DFT results

- S impurity at the fcc-Cu Σ13(320)[001] STGB, 1 solute atom per 0.69 nm²: r2SCAN (remark: only its sign was checked against measurements) Rice-Wang ΔW_sep per solute, most favorable free-surface site on either side of the fracture (< 0 embrittling) -1.81 eV, segregation-induced change in ideal work of fracture per unit area, solute at its most stable site on either fracture surface -0.42 J m⁻²
- amorphous oxide with a metal composition of In:Ga:Zn = 1:3:2, O atom (of a hydroxyl; neighbours Zn at 1.99 Å (which has 4 O), Ga at 2.10 Å (5 O); H at 0.981 Å; 0.98 Å from the defect) at interstitial H (charge -1; as a hydroxyl; nearest metals Zn at 2.3 Å, Ga at 2.4 Å, Ga at 2.4 Å, In at 2.8 Å and In at 3.2 Å): r2SCAN ΔSCF (remark: a learned potential made the glass; metals trap two of the electrons, and in HSE06 such forms are almost never as stable as charge +1; includes a lasting rearrangement of the glass; without the cell's charged background, about 0.2 eV higher per unit of positive charge) O 1s binding energy relative to the average for oxygen in the defect-free film 1.25 eV
- the gas-phase ion-pair formation e⁻ + InCl2I → InCl2⁺ + I⁻ + e⁻: PBE0-D3(BJ)//ωB97X-D3(BJ) (remark: not checked against measurements) reaction threshold energy from thermochemistry at 0 K 7.77 eV
- monoclinic (P21/c) ZrO2 with Mg on 6.25% of the cation sites and compensating vacancies on 3.12% of the O sites, clamped to the polar phase's (111) plane at +2% biaxial strain, in its own lowest orientation, one quasi-random Zr30Mg2O62 cell: r2SCAN (remark: not checked against measurements) mean static k value at fixed strain 21.4, clamped out-of-plane static dielectric constant, long axis tilted ~55° and 2-fold axis ~55° from the film normal, the normal lying within the obtuse angle 20.8, average high-frequency dielectric constant ε∞ 4.83, lowest principal static κ at fixed strain 18.2, median principal value of the static relative permittivity tensor, constant strain 21.8, highest principal static k value at fixed strain 24.2